With r2SCAN, we obtain for the (001) surface of MnAlSi2 [P4/nmm] (no spin) a γ_surf of 0.18 J m⁻². Calculations on the (110) surface plane of (CO2)(SO2F2) [P4_2cm] with r2SCAN+rVV10 yield a γ_surf of 0.11 J m⁻². With PBEsol, we obtain for the (01-12) surface plane of SrZr2N3 [P-3m1] a work function φ of 1.95 eV. Calculations on barium zinc oxide (BaZnO2) [P3_121] with PBEsol yield a formation energy of -2.10 eV atom⁻¹.